Relaxed structures from a DFT study of SiCl adsorbed on Si-terminated Mo3Si(110) precovered with 14.8 N per nm²

They can include metastable forms and reference structures, such as a clean host or a free molecule. Learned potentials proposed many of the starting structures, and made any amorphous part.

A slab (ClMo48N20Si25), relaxed in rev-vdW-DF2 with the first 32 atoms held:
94
Lattice="11.9807 0 0 -3.9936 11.2955 0 0 0 22.5" pbc="T T F"
Si 5.99 0 6
Si 9.984 1.412 6
Si 1.997 2.824 6
Si 5.99 4.236 6
Si -1.997 5.648 6
Si 1.997 7.06 6
Si 5.99 8.472 6
Si -1.997 9.884 6
Mo 0.499 0.706 6.865
Mo 3.494 0.706 6.865
Mo -0.499 3.53 6.865
Mo 8.486 3.53 6.865
Mo 4.493 6.354 6.865
Mo 7.488 6.354 6.865
Mo 0.499 9.178 6.865
Mo 3.494 9.178 6.865
Mo 7.987 0.706 7.729
Mo 5.99 2.118 7.729
Mo 3.994 3.53 7.729
Mo 1.997 4.942 7.729
Mo 0 6.354 7.729
Mo -1.997 7.766 7.729
Mo 7.987 9.178 7.729
Mo 5.99 10.589 7.729
Mo 1.498 2.118 8.594
Mo 10.483 2.118 8.594
Mo 6.489 4.942 8.594
Mo 9.485 4.942 8.594
Mo 2.496 7.766 8.594
Mo 5.491 7.766 8.594
Mo -1.498 10.589 8.594
Mo 1.498 10.589 8.594
Si 7.987 2.821 9.419
Si 0.014 4.226 9.36
Si 3.987 5.655 9.411
Si 7.955 7.141 9.367
Si 0.008 8.436 9.384
Si 4.026 9.894 9.445
Si 7.979 11.23 9.373
Si 4.007 1.394 9.458
Mo 9.499 0.617 10.439
Mo 5.443 3.43 10.38
Mo 2.559 3.606 10.413
Mo 1.462 6.193 10.429
Mo -2.497 9.033 10.404
Mo 6.61 0.733 10.469
Mo -1.38 6.418 10.453
Mo 6.602 9.273 10.667
Mo 7.909 5.061 10.888
Mo -0.065 2.073 10.958
Mo 1.932 9.132 11.045
Mo 1.893 0.701 11.084
Mo 9.98 3.628 11.09
Mo 5.974 6.383 11.067
Mo 3.968 7.814 11.063
Mo -0.064 10.56 11.05
N 8.116 0.95 11.907
N 0.235 6.174 11.947
N 4.147 3.554 11.958
N 9.596 5.591 11.986
N 8.238 9.312 11.976
Mo 4.39 1.671 12.224
Mo 7.435 2.783 12.227
Mo 3.563 5.326 12.218
Mo -0.497 8.031 12.239
N -0.35 3.431 12.42
Mo 4.093 10.337 12.364
Mo 8.337 7.397 12.457
N 5.967 9.783 12.609
Mo 7.463 11.178 12.639
N 5.378 6.024 13.11
Si 5.853 7.937 13.168
Si -1.502 10.26 13.163
N 1.425 0.302 13.274
Si 10.609 2.326 13.313
N 9.214 3.316 13.28
Si 6.8 5.015 13.345
Si 2.64 7.521 13.292
N 4.118 8.376 13.298
N 1.293 8.55 13.261
Si 1.57 10.254 13.281
N 0.066 11.054 13.255
Si 2.23 1.928 13.442
Mo 0.694 4.781 13.57
N -1.714 8.594 13.576
Si 9.554 5.042 13.693
N 2.422 5.889 13.731
Si 6.428 1.466 14.045
N 2.905 11.04 13.959
N 10.797 0.848 14.067
N 8.116 5.924 14.08
N 1.398 3.192 14.203
N -0.873 5.216 14.399
Cl 5.976 1.851 16.033

A slab (ClMo48N20Si25), relaxed in rev-vdW-DF2 with the first 32 atoms held:
94
Lattice="11.9807 0 0 -3.9936 11.2955 0 0 0 22.5" pbc="T T F"
Si 5.99 0 6
Si 9.984 1.412 6
Si 1.997 2.824 6
Si 5.99 4.236 6
Si -1.997 5.648 6
Si 1.997 7.06 6
Si 5.99 8.472 6
Si -1.997 9.884 6
Mo 0.499 0.706 6.865
Mo 3.494 0.706 6.865
Mo -0.499 3.53 6.865
Mo 8.486 3.53 6.865
Mo 4.493 6.354 6.865
Mo 7.488 6.354 6.865
Mo 0.499 9.178 6.865
Mo 3.494 9.178 6.865
Mo 7.987 0.706 7.729
Mo 5.99 2.118 7.729
Mo 3.994 3.53 7.729
Mo 1.997 4.942 7.729
Mo 0 6.354 7.729
Mo -1.997 7.766 7.729
Mo 7.987 9.178 7.729
Mo 5.99 10.589 7.729
Mo 1.498 2.118 8.594
Mo 10.483 2.118 8.594
Mo 6.489 4.942 8.594
Mo 9.485 4.942 8.594
Mo 2.496 7.766 8.594
Mo 5.491 7.766 8.594
Mo -1.498 10.589 8.594
Mo 1.498 10.589 8.594
Si 0.011 4.239 9.333
Si 7.987 2.814 9.414
Si 3.991 5.648 9.413
Si 7.952 7.133 9.367
Si 0 8.449 9.385
Si 4.009 9.891 9.45
Si 7.97 11.229 9.379
Si 4.016 1.395 9.458
Mo 9.461 0.629 10.412
Mo 5.484 3.39 10.4
Mo 2.596 3.6 10.431
Mo 1.46 6.199 10.386
Mo -1.402 6.436 10.445
Mo -2.517 9.045 10.401
Mo 6.599 0.744 10.484
Mo 6.571 9.265 10.635
Mo -0.051 2.101 10.938
Mo 7.909 5.037 10.891
Mo 1.89 0.718 11.101
Mo 9.977 3.623 11.108
Mo 5.974 6.37 11.071
Mo 3.953 7.792 11.075
Mo 1.921 9.135 11.057
Mo -0.075 10.569 11.074
N 8.124 0.902 11.938
N 4.212 3.571 11.948
N 0.211 6.192 11.897
N 9.579 5.604 11.977
N 8.21 9.292 11.957
N -0.291 3.591 12.223
Mo 3.552 5.321 12.222
Mo -0.536 8.062 12.234
Mo 4.225 1.686 12.266
Mo 7.567 2.746 12.28
Mo 4.064 10.306 12.379
Mo 8.316 7.388 12.454
N 5.94 9.758 12.575
Mo 7.412 11.19 12.584
N 5.372 5.983 13.111
Si 5.838 7.913 13.168
Si -1.537 10.259 13.18
N 1.346 0.26 13.257
Si 6.804 4.982 13.336
Si 2.615 7.507 13.292
N 4.103 8.348 13.322
N 1.266 8.54 13.274
Si 1.519 10.252 13.294
N 0.017 11.073 13.309
N 9.46 3.31 13.364
Mo 0.592 4.922 13.453
Si 1.988 1.932 13.576
Si 11.08 2.521 13.602
N -1.752 8.592 13.58
Si 9.53 5.047 13.671
N 2.369 5.858 13.728
N 10.728 0.874 13.934
N 2.875 11.003 13.973
Si 6.499 1.441 14.078
N 8.098 5.914 14.082
N 0.758 2.931 14.269
N -0.882 5.412 14.332
Cl 5.937 1.808 16.044

A slab (ClMo48N20Si25), relaxed in rev-vdW-DF2 with the first 32 atoms held:
94
Lattice="11.9807 0 0 -3.9936 11.2955 0 0 0 22.5" pbc="T T F"
Si 5.99 0 6
Si 9.984 1.412 6
Si 1.997 2.824 6
Si 5.99 4.236 6
Si -1.997 5.648 6
Si 1.997 7.06 6
Si 5.99 8.472 6
Si -1.997 9.884 6
Mo 0.499 0.706 6.865
Mo 3.494 0.706 6.865
Mo -0.499 3.53 6.865
Mo 8.486 3.53 6.865
Mo 4.493 6.354 6.865
Mo 7.488 6.354 6.865
Mo 0.499 9.178 6.865
Mo 3.494 9.178 6.865
Mo 7.987 0.706 7.729
Mo 5.99 2.118 7.729
Mo 3.994 3.53 7.729
Mo 1.997 4.942 7.729
Mo 0 6.354 7.729
Mo -1.997 7.766 7.729
Mo 7.987 9.178 7.729
Mo 5.99 10.589 7.729
Mo 1.498 2.118 8.594
Mo 10.483 2.118 8.594
Mo 6.489 4.942 8.594
Mo 9.485 4.942 8.594
Mo 2.496 7.766 8.594
Mo 5.491 7.766 8.594
Mo -1.498 10.589 8.594
Mo 1.498 10.589 8.594
Si 3.996 1.391 9.342
Si 0.004 4.243 9.338
Si 7.987 2.782 9.4
Si 3.969 5.648 9.372
Si 7.989 7.124 9.414
Si -0.039 8.508 9.445
Si 4.016 9.943 9.44
Si 7.966 11.209 9.444
Mo 2.552 3.636 10.332
Mo 5.403 3.393 10.37
Mo 1.454 6.203 10.393
Mo -1.389 6.426 10.442
Mo 9.492 0.596 10.488
Mo -2.527 9.125 10.501
Mo 6.496 0.846 10.597
Mo 6.573 9.155 10.571
Mo 7.876 4.912 10.913
Mo 1.88 0.737 11.038
Mo -0.037 2.145 10.961
Mo 5.896 6.251 11.019
Mo 3.981 7.801 11.013
Mo 1.985 9.167 10.99
Mo 9.995 3.636 11.137
Mo 0.043 10.805 11.155
N 3.87 3.237 11.822
N 0.219 6.243 11.921
N 8.137 0.955 11.96
N 9.567 5.606 11.972
Mo 3.55 5.269 12.109
Mo 8.265 7.332 12.056
Mo -0.307 8.155 12.171
Mo 7.587 2.759 12.347
N -0.231 3.636 12.255
Mo 4.132 10.331 12.284
Mo 7.437 11.014 12.303
N 5.258 0.762 12.355
N -2.245 8.611 12.677
N 7 8.914 12.72
Si -1.883 10.28 12.894
Si 5.718 7.782 12.976
N 1.489 8.504 13.072
Mo 4.761 2.405 13.225
N 5.379 6.05 13.232
Si 2.755 7.4 13.226
N -0.221 10.126 13.162
Si 1.581 10.349 13.248
N 1.312 0.415 13.347
N 4.16 8.445 13.261
N 9.467 3.324 13.375
Mo 0.553 4.975 13.476
Si 6.793 5.098 13.457
Si 11.042 2.445 13.569
Si 9.531 5.093 13.688
N 2.395 5.778 13.733
N 6.409 3.407 13.775
Si 1.803 1.851 14.168
N 8.108 5.897 14.174
N -0.897 5.532 14.351
N 3.437 2.065 14.463
N 0.568 2.93 14.453
Si 10.61 0.279 14.551
Cl 4.475 11.091 14.735

A slab (ClMo48N20Si25), relaxed in rev-vdW-DF2 with the first 32 atoms held:
94
Lattice="11.9807 0 0 -3.9936 11.2955 0 0 0 22.5" pbc="T T F"
Si 5.99 0 6
Si 9.984 1.412 6
Si 1.997 2.824 6
Si 5.99 4.236 6
Si -1.997 5.648 6
Si 1.997 7.06 6
Si 5.99 8.472 6
Si -1.997 9.884 6
Mo 0.499 0.706 6.865
Mo 3.494 0.706 6.865
Mo -0.499 3.53 6.865
Mo 8.486 3.53 6.865
Mo 4.493 6.354 6.865
Mo 7.488 6.354 6.865
Mo 0.499 9.178 6.865
Mo 3.494 9.178 6.865
Mo 7.987 0.706 7.729
Mo 5.99 2.118 7.729
Mo 3.994 3.53 7.729
Mo 1.997 4.942 7.729
Mo 0 6.354 7.729
Mo -1.997 7.766 7.729
Mo 7.987 9.178 7.729
Mo 5.99 10.589 7.729
Mo 1.498 2.118 8.594
Mo 10.483 2.118 8.594
Mo 6.489 4.942 8.594
Mo 9.485 4.942 8.594
Mo 2.496 7.766 8.594
Mo 5.491 7.766 8.594
Mo -1.498 10.589 8.594
Mo 1.498 10.589 8.594
Si -0.052 4.267 9.34
Si 11.94 0.017 9.391
Si 4.008 1.396 9.383
Si 8.002 2.785 9.425
Si 3.97 5.634 9.449
Si 7.969 7.093 9.356
Si 3.99 9.904 9.421
Si -0.051 8.515 9.457
Mo 5.479 3.458 10.321
Mo 9.445 0.593 10.431
Mo 2.663 3.514 10.433
Mo 1.498 6.144 10.425
Mo 6.469 9.289 10.415
Mo -1.505 6.53 10.521
Mo -2.651 9.096 10.453
Mo 6.596 0.707 10.583
Mo 1.939 0.632 10.962
Mo -0.019 2.274 11.031
Mo 7.895 5.043 10.962
Mo 2.002 9.072 11.016
Mo 9.906 3.584 11.059
N 0.833 4.261 11.075
Mo 5.951 6.27 11.126
Mo 4.038 7.794 11.091
Mo 0.025 10.726 11.187
N 7.906 8.95 11.839
N 0.05 6.383 11.89
N 8.193 0.814 12.002
N 9.546 5.565 12.056
Mo 7.521 10.972 12.073
Mo 7.549 2.64 12.193
N 5.44 0.533 12.279
Mo 4.744 2.321 12.323
Mo 3.608 5.147 12.254
Mo -0.48 8.247 12.307
Mo 4.183 10.213 12.392
N 3.013 3.243 12.771
Si 1.776 2.05 12.947
Mo 0.566 4.965 13.142
Mo 8.353 7.406 13.073
N 1.406 8.458 13.058
N 9.445 3.102 13.212
Si 2.639 7.304 13.162
Si -1.858 10.194 13.163
N -0.176 10.243 13.231
N 1.342 0.381 13.311
Si 10.753 1.96 13.318
N 0.294 2.885 13.265
N 5.336 5.796 13.269
Si 5.59 7.524 13.344
Si 1.642 10.272 13.282
N 4.073 8.289 13.364
Si 6.743 4.784 13.497
N 6.232 3.118 13.569
N -2.085 8.497 13.564
Si 9.553 4.803 13.679
N 2.239 5.75 13.787
N 6.998 7.996 14.133
N -0.832 5.191 14.248
N 8.101 5.438 14.308
Si 6.854 11.173 14.508
Cl 4.642 10.912 14.776

A slab (Mo48N20Si24), relaxed in rev-vdW-DF2 with the first 32 atoms held:
92
Lattice="11.9807 0 0 -3.9936 11.2955 0 0 0 22.5" pbc="T T F"
Si 5.99 0 6
Si 9.984 1.412 6
Si 1.997 2.824 6
Si 5.99 4.236 6
Si -1.997 5.648 6
Si 1.997 7.06 6
Si 5.99 8.472 6
Si -1.997 9.884 6
Mo 0.499 0.706 6.865
Mo 3.494 0.706 6.865
Mo -0.499 3.53 6.865
Mo 8.486 3.53 6.865
Mo 4.493 6.354 6.865
Mo 7.488 6.354 6.865
Mo 0.499 9.178 6.865
Mo 3.494 9.178 6.865
Mo 7.987 0.706 7.729
Mo 5.99 2.118 7.729
Mo 3.994 3.53 7.729
Mo 1.997 4.942 7.729
Mo 0 6.354 7.729
Mo -1.997 7.766 7.729
Mo 7.987 9.178 7.729
Mo 5.99 10.589 7.729
Mo 1.498 2.118 8.594
Mo 10.483 2.118 8.594
Mo 6.489 4.942 8.594
Mo 9.485 4.942 8.594
Mo 2.496 7.766 8.594
Mo 5.491 7.766 8.594
Mo -1.498 10.589 8.594
Mo 1.498 10.589 8.594
Si -0.054 4.274 9.335
Si 11.924 0.007 9.41
Si 4.008 1.397 9.386
Si 8 2.789 9.427
Si 3.963 5.615 9.437
Si 7.967 7.093 9.36
Si 3.996 9.915 9.43
Si -0.05 8.511 9.46
Mo 5.472 3.468 10.324
Mo 9.43 0.62 10.447
Mo 2.668 3.513 10.442
Mo 1.476 6.139 10.43
Mo -2.648 9.088 10.439
Mo 6.477 9.296 10.44
Mo -1.502 6.522 10.527
Mo 6.568 0.743 10.579
Mo 1.944 0.623 10.959
Mo 0.005 2.284 10.992
Mo 7.897 5.043 10.965
Mo 4.014 7.733 11.042
Mo 1.996 9.079 11.021
Mo 9.906 3.586 11.059
N 0.843 4.253 11.102
Mo 5.949 6.263 11.12
Mo 0.027 10.732 11.198
N 0.052 6.376 11.905
N 7.953 9.007 11.862
N 8.164 0.775 12.025
N 9.546 5.561 12.063
Mo 7.522 11.035 12.07
Mo 7.55 2.638 12.191
Mo 4.134 10.15 12.237
N 5.433 0.544 12.28
Mo 4.736 2.331 12.335
Mo 3.603 5.142 12.293
Mo -0.469 8.241 12.314
N 2.982 3.227 12.781
Si 1.737 2.031 12.956
Mo 8.349 7.428 13.07
N 1.417 8.467 13.06
Si 10.71 1.883 13.207
N 9.438 3.086 13.205
Mo 0.565 4.946 13.162
Si 2.661 7.323 13.165
Si -1.84 10.18 13.165
N -0.162 10.251 13.239
N 1.317 0.345 13.284
N 0.25 2.855 13.278
N 5.34 5.82 13.263
Si 5.591 7.559 13.306
Si 1.659 10.29 13.328
N 4.084 8.351 13.381
Si 6.745 4.796 13.496
N 6.226 3.131 13.564
N -2.062 8.487 13.571
Si 9.547 4.79 13.683
N 2.235 5.765 13.789
N 6.993 8.008 14.119
N -0.838 5.178 14.256
N 8.102 5.429 14.318
